DFT results

According to scalar-relativistic r²SCAN, the P + Br system (two neutral atoms in free space) (μ < 0 if Br is δ−, lowest-energy electronic solution found) has a permanent dipole moment (PDM) at R = 1.8 Å of 1.31 D and a permanent dipole moment (PDM) at R = 2 Å of 0.54 D. According to ωB97M-V without VV10//ωB97X-D3(BJ), gaseous GaBr2I (name: dibromoiodogallium) has a dipole moment μ of 0.62 D. At the rev-vdW-DF2 level, gaseous Ta(acac)(OEt)4 (from the crystal with space group P21/c, 4 formula units per primitive cell) shows a μ of 4.28 D and an average length of the Ta–O bonds of 1.997 Å. At the PBE0-D3(BJ) level, gaseous CrO shows a μ of 4.11 D, an E_HOMO of -6.02 eV, a theoretical energy difference between the LUMO and the HOMO of 3.18 eV, a ZPE of 5.3 kJ mol⁻¹, a standard entropy S° at 298 K of 238 J/(mol K) and a harmonic wavenumber of the most intense infrared absorption of 880 cm⁻¹. According to ωB97M-V without VV10//ωB97X-D3(BJ), gaseous Ni(acac)2 (name: bis(acetylacetonato)nickel) (remark: a ground state's spin is unsure; spin-contaminated) has a dipole moment μ of 0.00 D. At the PBE0-D3(BJ) level, gaseous [CaH2]2 shows a μ of 10.24 D, an E_HOMO of -5.22 eV, a theoretical energy difference between the LUMO and the HOMO of 3.31 eV, a ZPE of 53.7 kJ mol⁻¹, a standard entropy S° at 298 K of 285 J/(mol K) and a harmonic wavenumber of the most intense infrared absorption of 1099 cm⁻¹. At the ωB97M-V without VV10//ωB97X-D3(BJ) level, gaseous Mo(NtBu)(NMe2) (name: (tert-butylimido)(dimethylamido)molybdenum) shows a dipole moment μ of 1.51 D. At the PBE0-D3(BJ) level, gaseous [Ti(nPr)4]2 shows a μ of 0.33 D, an E_HOMO of -6.80 eV, a theoretical energy difference between the LUMO and the HOMO of 5.63 eV, a ZPE of 1933.3 kJ mol⁻¹, a standard entropy S° at 298 K of 1063 J/(mol K) and a harmonic wavenumber of the most intense infrared absorption of 3036 cm⁻¹. At the PBE0-D3(BJ) level, gaseous Hf(CF3)(NMe2)3 shows a μ of 4.62 D, an E_HOMO of -6.51 eV, a theoretical energy difference between the LUMO and the HOMO of 6.09 eV, a ZPE of 675.5 kJ mol⁻¹, a standard entropy S° at 298 K of 615 J/(mol K) and a harmonic wavenumber of the most intense infrared absorption of 2982 cm⁻¹. According to ωB97M-V without VV10//ωB97X-D3(BJ), gaseous GeH(OH) (name: hydrido(hydroxo)germanium) has a dipole moment μ of 1.55 D. According to scalar-relativistic r²SCAN, the B + Ba system (two neutral atoms in free space) (μ < 0 if Ba is δ−, lowest-energy electronic solution found) has a permanent dipole moment (PDM) at R = 0.45 Å of 3.23 D, a permanent dipole moment (PDM) at R = 0.5 Å of 2.99 D, a permanent dipole moment (PDM) at R = 0.6 Å of 0.56 D, a permanent dipole moment (PDM) at R = 0.7 Å of -0.88 D, a permanent dipole moment (PDM) at R = 0.8 Å of 0.22 D and a permanent dipole moment (PDM) at R = 0.9 Å of 0.85 D. According to ωB97M-V without VV10//ωB97X-D3(BJ), gaseous Te(SiH3) (name: (silyl)tellurium) has a dipole moment μ of 0.58 D. At the PBE0-D3(BJ) level, gaseous WCl5(thf) (thf: tetrahydrofuran) shows a μ of 7.12 D, an E_HOMO of -6.44 eV, a theoretical energy difference between the LUMO and the HOMO of 2.38 eV, a ZPE of 331.8 kJ mol⁻¹, a standard entropy S° at 298 K of 526 J/(mol K) and a harmonic wavenumber of the most intense infrared absorption of 356 cm⁻¹. According to ωB97M-V without VV10//ωB97X-D3(BJ), gaseous Zr(SiH3)Cl3 (name: trichloro(silyl)zirconium) has a dipole moment μ of 0.52 D. At the scalar-relativistic r²SCAN level, the Ca + Cu system (two neutral atoms in free space) (μ < 0 if Cu is δ−, lowest-energy electronic solution found) shows a permanent dipole moment (PDM) at R = 0.5 Å of -1.10 D, a permanent dipole moment (PDM) at R = 0.6 Å of -1.57 D, a permanent dipole moment (PDM) at R = 0.7 Å of -3.25 D, a permanent dipole moment (PDM) at R = 0.8 Å of -4.11 D, a permanent dipole moment (PDM) at R = 0.9 Å of -4.80 D and a permanent dipole moment (PDM) at R = 1 Å of -5.36 D. At the rev-vdW-DF2 level, gaseous Cu2(C10H17N2)2 (C10H17N2 has SMILES CC1(C)CC2CC(C)(C)[N-]C2=N1) (from the crystal with space group Pbca, 4 formula units per primitive cell) shows a μ of 0.00 D, a lowest harmonic wavenumber of 19 cm⁻¹, an average length of the Cu–N bonds of 1.854 Å and a mean bridged Cu-Cu distance of 2.727 Å. At the PBE0-D3(BJ) level, gaseous CH3N(CH3)CH2C(CH3)O shows a molecular dipole moment of 3.06 D, an E_HOMO of -6.61 eV, a theoretical ε_LUMO − ε_HOMO of 6.08 eV, a zero-point energy of 414.5 kJ mol⁻¹ and a standard entropy S° at 298 K of 380 J/(mol K). According to ωB97M-V without VV10//ωB97X-D3(BJ), gaseous HfF4(C2H4) (name: (ethylene)tetrafluorohafnium) has a dipole moment μ of 3.32 D. At the scalar-relativistic r²SCAN level, the Ar + Se system (two neutral atoms in free space) (μ < 0 if Se is δ−, lowest-energy electronic solution found) shows a permanent dipole moment (PDM) at R = 0.2 Å of -0.76 D, a permanent dipole moment (PDM) at R = 0.25 Å of -0.88 D, a permanent dipole moment (PDM) at R = 0.3 Å of -2.85 D, a permanent dipole moment (PDM) at R = 0.35 Å of -3.80 D, a permanent dipole moment (PDM) at R = 0.4 Å of -4.21 D and a permanent dipole moment (PDM) at R = 0.45 Å of -3.20 D. At the ωB97M-V without VV10//ωB97X-D3(BJ) level, gaseous BH2(CF3) (name: (trifluoromethyl)borane) shows a dipole moment μ of 1.96 D. At the ωB97X-D3(BJ) level, gaseous RuH(OSi(NH2)3)(cymene) (cymene: p-cymene) shows a μ of 4.09 D. At the PBE0-D3(BJ) level, gaseous MoCl4(OiPr) shows a μ of 5.16 D, an E_HOMO of -7.25 eV, a theoretical energy difference between the LUMO and the HOMO of 2.86 eV, a ZPE of 272.1 kJ mol⁻¹, a standard entropy S° at 298 K of 499 J/(mol K) and a harmonic wavenumber of the most intense infrared absorption of 994 cm⁻¹. According to ωB97M-V without VV10//ωB97X-D3(BJ), gaseous Si(OMe)3 (name: trimethoxosilicon) has a dipole moment μ of 0.43 D. According to ωB97M-V without VV10//ωB97X-D3(BJ), gaseous AlBr3(PMe3) (name: tribromo(trimethylphosphine)aluminium) has a dipole moment μ of 7.35 D.